DFT results

amorphous multicomponent oxide with In, Ga and Zn cations in a mole ratio of 3:1:2, O atom (bonded to 2 In and 1 Ga; 3.13 Å from the defect) at an O vacancy holding one H (charge +1; as H on metal; the missing O was bonded to 1 In and 3 Zn; nearest metals Zn at 2.0 Å, In at 2.1 Å, Zn at 2.4 Å, Zn at 2.5 Å and Zn at 3.4 Å) by r2SCAN (remark: such values missed their lab check; a learned potential made the glass) => quadrupole coupling C_Q of ¹⁷O 5.37 MHz, field-gradient asymmetry η 0.60
antiparallel bilayer of GaSe in AbbA AccA stacking, site letters run upward through the stack, cations lowercase and anions uppercase by rev-vdW-DF2 (remark: not checked against measurements; sensitive to the choice of valence shells) => energy relative to AbbA BaaB stacking 65.19 meV per unit cell, interlayer spacing between the facing atomic planes 3.871 Å